non-crystalline In–Ga–Zn oxide with [In]:[Ga]:[Zn] = 1:3:2, O atom (bonded to 1 In, 1 Ga and 2 Zn at 1.87 to 2.21 Å), non-defective cell, melt-quench realization 4
functional: LAK on r2SCAN geometries
remark: such values missed their lab check; a learned potential made the glass
nuclear quadrupole coupling constant C_Q of ¹⁷O: 2.40 MHz

amorphous InGaZnO4 with one added water molecule (intact or forming two hydroxyl groups), at a site beside a void where it rests at charge 0 as two hydroxyls, with O bonded to Ga at 1.83 Å, Zn at 1.92 Å, and O bonded to Ga at 1.91 Å, In at 2.11 Å
functional: DD-PBE0
remark: a learned potential made the glass; not checked against measurements, and a related check on crystals missed; one site in one model; includes a lasting rearrangement of the glass
energy of two hydroxyls relative to the intact molecule: -0.66 eV

Si(111), with one H on each top Si atom, etch step (*Si)GeBr3 + HF(g) + H2O(g) → *SiH + GeBr3F(g) + H2O(g) (HF breaking the last Ge-Si back bond, with H2O as the proton's relay), 1.15 nm² cell
functional: r2SCAN+rVV10
lower bound on the wavenumber of the unstable (imaginary) mode at the TS: 1141 cm⁻¹

Ir2Ca2Si (C2/c), r2SCAN-relaxed structure, b < c < a
functional: LAK + Boltzmann transport with a constant mean free path
remark: not checked against measurements
transverse ordinary magnetoresistance Δρ/ρ_0 (three-axis mean, B × mean free path = 100 T·nm): 1.8 %
transverse ordinary magnetoresistance Δρ/ρ_0 (three-axis mean, B × mean free path = 1000 T·nm): 48 %
longitudinal orbital magnetoresistance Δρ/ρ at Bℓ = 100 T nm, averaged over three axes: 0.88 %
longitudinal orbital magnetoresistance Δρ/ρ at Bℓ = 1000 T nm, averaged over three axes: 25 %

amorphous Al2O3 on amorphous InGaZnO4, O atom (bonded to 1 Ga at 1.89 Å, 2 Zn at 2.05 to 2.06 Å and 1 In at 2.29 Å; 2.5 Å from the defect's centre; 5.7 Å into the amorphous InGaZnO4 from the interface) at an O vacancy (charge 0; 6.4 Å into the amorphous InGaZnO4 from the interface) in a stack
functional: HSE06 ΔSCF
remark: atoms' shifts narrowly missed their lab check; one small model of the interface
O 1s core-level shift relative to the same atom in the defect-free structure: 0.22 eV

beta-Ga2O3 (C2/m), nitrogen–carbon defect pair (N_O–C_O), charge -1, at a 3-fold site of O, C1 but nearly Cs symmetry, local vibrational mode: the 2nd highest of 2, shared by the defect's C and N
functional: r2SCAN
remark: may lie within the host's longitudinal optical band
fraction of the mode's kinetic energy localized on the defect's C atom: 0.59
fraction of the mode's kinetic energy localized on the defect's N atom: 0.33

5-coordinated surface site of GaF3 (01-12), reaction Ga(acac)* + 2 F* → Ga vacancy + GaF2(acac)(g) at a top Ga atom (originally bonded to 5 F), 2.01 nm² surface cell
functional: RPBE//r2SCAN+rVV10
remark: not checked against measurements
etch product desorption energy: 1.72 eV

hydroxylated α-cristobalite SiO2(101) (single silanols, 4.9 OH/nm²), band of the symmetric Mo-Cl stretch of Cl bonded to Mo (one mode per cell) at the reacting site before the step O-MoCl4* + NH3 → O-MoCl3(NH2)* + HCl (earlier: MoCl5 binds at O-H and loses Cl as HCl), cell area 1.6 nm²
functional: r2SCAN+rVV10
mean internuclear distance r of the bonds taking part in the stretch: 2.253 Å
Cartesian harmonic force constant k coupling the two atoms along their bond: 14.1 eV/Å²

gaseous CrF3⁻, quintet, anion of: chromium trifluoride
functional: ωB97X-D3(BJ)
min. Cr-F distance (centre to ligand): 1.871 Å
largest Cr–F separation between centre and ligand: 1.905 Å
θ_min(F–Cr–F): 110 °
largest F–Cr–F bond angle: 140 °

OSiO* dissociation to SiO* + O* at the (111) surface of iridium
functional: rev-vdW-DF2
transition-state Si–O bond length for the bond being broken: 2.14 Å
imaginary frequency of the transition state (magnitude, rigid slab): 228 cm⁻¹
net atomic Bader charges summed over the adsorbate in the transition state: -0.10 e
ZPE(TS) − ZPE(reactant state): -0.05 eV

La dissolved interstitially in a-SiCN:H with 39% H, charge state q = 0, lowest-energy site per supercell, averaged over supercells
functional: r2SCAN+rVV10 on r2SCAN geometries
remark: not checked against measurements; the glass is a bond-switching model
incorporation energy with respect to bulk La: -0.44 eV
E_sol vs. isolated La atom: -4.65 eV

the gas-phase reaction Si(CH3)3(OC(CH3)(CHC(CH3)(O))) → Hacac + Si(CH2)(CH3)2, Hacac: acetylacetone (enol)
functional: optB88-vdW//PBE0-D3(BJ)
remark: not checked against measurements
Δ_rH(298 K): 251.9 kJ/mol